HSE06 hybrid DFT gives PbCd3SeTe3 in Pmm2, #25 (ε_biax = +1% in the (001) plane) a longest distance from Se to its first shell of neighbours of 2.934 Å and a strain normal to the (001) plane of -1.393 %. HSE06+D3 predicts that SeOH2 in Pca21 (at 4.5 GPa) has a computed band gap of 3.12 eV. r2SCAN meta-GGA gives CoRu5Sn6 in C2/m, #12 (ε_biax = +1.2% in the (001) plane) a magnetic moment of 0.40 μB per atom. HISS predicts that NiV2Se6 in C2/m, #12 (lattice fixed to that of NiNb2Se6) has a density of states within about 0.2 eV of the Fermi level of 0.080 states/eV per atom. r2SCAN meta-GGA gives Hg2Zn5O7 in I-4m2, #119 a formation energy of -1.21 eV per atom. r2SCAN meta-GGA gives Ge3Sn2SeTe4 in Cm a mean distance from the Ge site to its 6 nearest neighbours of 3.047 Å. MACE-MPA-0 (machine-learned potential) predicts that Pb7Bi3O2 in I4/mmm, #139 (remark: without LO-TO splitting) has a highest zone-center phonon of 206 cm⁻¹. HSE06+D3(BJ) predicts that MoSSe in Cm, #8 has a computed smallest direct gap of 2.009 eV. PBEsol+DMFT predicts that TiNbO4 in I-4m2, #119 (lattice fixed to that of HfNbO4) has a computed band gap of 0.00 eV. WC gives USn in R-3m, #166 a density of states within about 0.2 eV of the Fermi level of 2.199 states/eV per atom, a mean Fermi velocity of 2.387 10⁵ m/s, a spin polarisation near the Fermi level of 55.18 % and a largest spin moment on one atom of 1.703 μB. PET-OMat-S+D3(BJ) (machine-learned potential) predicts that ordered Mg0.75Zn0.25O in Pmmm, #47 (ε_biax = +1% in the (100) plane) has a volume of 9.6 Å³ per atom. DFT (PBEsol) gives Ti3Au2In in P4/mmm, #123 (at a pressure of 8 GPa) a lattice constant a of 2.875 Å, a lattice constant c of 11.75 Å, a density of 11.16 g/cm³, a mean distance to the nearest neighbour of 2.790 Å, a shortest distance from In to its first shell of neighbours of 2.875 Å and a longest distance from In to its first shell of neighbours of 2.912 Å. DFT (PBEsol) gives TaRu in P4/mmm (at 12 GPa) a computed band gap of 0.00 eV. HSE06 hybrid DFT predicts that BaIn4As2 in C2/m (remark: doubtful: it includes the strain energy of another functional's geometry) has a formation energy of -0.34 eV per atom. TPSS gives lithium disulfide in P63/mmc, #194 an electron effective mass of 0.51 electron masses. DFT (PBEsol) gives KRhS2 in R3m, #160 a bulk modulus of 72 GPa. r2SCAN meta-GGA gives TiCo5 in F-43m, #216 (lattice fixed to that of HfCo5) (remark: doubtful) a density of states within about 0.2 eV of the Fermi level of 1.121 states/eV per atom, a spin polarisation near the Fermi level of -53.99 %, a shear modulus (Hill average) of 62.53 GPa, a Young's modulus (Hill average) of 163.0 GPa, an elastic constant C11 of 185.4 GPa and an elastic constant C12 of 114.5 GPa. HSE06 hybrid DFT gives Mg2ZrTiNi4Bi4 in I-4, #82 a computed smallest direct gap of 0.444 eV. DFT (PBEsol) predicts that LiNbRuPb in F-43m, #216 has an electron effective mass of 0.41 electron masses. DFT-LDA predicts that Pb4Sn2STe5 in P3m1, #156 has a formation energy of -0.35 eV per atom. r²SCAN+D3(BJ) gives Y2CI2 in P-3m1, #164 a computed band gap of 0.80 eV. r2SCAN meta-GGA predicts that AgCuHgPbS4 in I-4, #82 has a density of states within about 0.2 eV of the Fermi level of 0.164 states/eV per atom. rVV10 gives C6H3Cl3 in C2/c, #15 (at a pressure of 3 GPa) a volume of 12.2 Å³ per atom. mBJ gives brookite titanium dioxide in Pbca, #61 (+5.4% [001]/[100] shear strain) a hole mass (harmonic mean over directions) of 1.899 m_e. Measurements on unstrained TiO2 (anatase, I41/amd) find a hole mass of 0.8 m_e (298 K).